Computed values

formula  symmetry  system  theory  remark  result
ordered Sc0.5In0.5N  P4/mmm  P = 1.5 GPa  DFT (PBE)  without LO-TO splitting  highest phonon wavenumber at q = 0 (without LO–TO splitting) 498 cm⁻¹
Ba2ZrTiO6  P4/mmm  +1% uniaxial strain along [110]  MACE-MPA-0 (machine-learned potential)  -  E_strained − E_unstrained 1.011 meV atom⁻¹; σ (uniaxial, tension positive) 2.276 GPa
Ce2Ni2In  P4/mbm  same cell size and shape as La2Ni2In  DFT (PBE)  -  magnetic moment 0.1 μB/atom
B2 ruthenium aluminide  -  -1.2% axial strain in the [001] direction  DFT (PBE)  -  density of states N(E) averaged over approximately EF ± 0.2 eV 0.798 states/eV per atom; mean Fermi speed 5.510 10⁵ m/s; E_strained − E_unstrained 1.462 meV atom⁻¹; σ (uniaxial, tension positive) -2.807 GPa